Simulation summary

| formula | symmetry | functional | result | observed |
|---|---|---|---|---|
| LiGeNO | R3m, #160 | DFT (r2SCAN) | mean atomic volume 11 Å^3/atom | - |
| BaPb3F8 | Pm-3m | DFT-PBEsol | mean atomic volume 18 Å^3/atom | - |
| Zn3SSeTe | Imm2 | DFT (r2SCAN) | mean atomic volume 23 Å^3/atom | - |
| CuAu | P6/mmm, #191 | SOGGA | E_form 0.2 eV per atom | CuAu (CuAu I, P4/mmm): formation enthalpy -17.9 kJ/mol (298 K) |